Zr$_{6}$C$_{5}$ [C2/m, No. 12] by r²SCAN => formation energy -0.97 eV/atom
Tl$_{3}$Mn$_{2}$Br$_{8}$ [C2/m, No. 12] by r²SCAN+U+rVV10 => formation energy -0.93 eV/atom
Mg$_{2}$Pd$_{2}$Ga [C2/c, No. 15] by r²SCAN => formation energy -0.61 eV/atom
Y4ScS4 [I4/m] by r²SCAN => formation energy -1.96 eV/atom
Ba5InAl5 [P-6m2] by r²SCAN => formation energy -0.35 eV/atom
Ba$_{2}$Ag$_{3}$Ga$_{4}$Al [P$\bar{4}$m2, No. 115] by r²SCAN => formation energy -0.33 eV/atom
Mg$_{2}$AuIn$_{2}$ [I4/mmm, No. 139] by r²SCAN => formation energy -0.29 eV/atom
TiCo$_{4}$Al$_{3}$ [I4/mmm, No. 139] by r²SCAN => formation energy -0.56 eV/atom
InCrSe$_{2}$ [R3m, No. 160] by r²SCAN => formation energy -0.64 eV/atom
Ca3AlTi2Si3O14F [P-1] by r²SCAN => formation energy -3.36 eV/atom
Sc$_{6}$Ir$_{5}$Cu [Cmmm, No. 65] by r²SCAN => formation energy -0.99 eV/atom
K4Mg3H10 [I4/mmm] by r²SCAN => formation energy -0.36 eV/atom